| Formula | Method | Remark | ΔH^‡ at 298 K for one step, referenced to isolated reactants [kJ mol⁻¹] |
|---|---|---|---|
| gas-phase reaction IrF6 + NH3 → IrF5(NH2) + HF | ωB97M(2)//PBE0-D3(BJ) | not checked against measurements; the barrier from the reactants' complex may be much higher | 91.1 |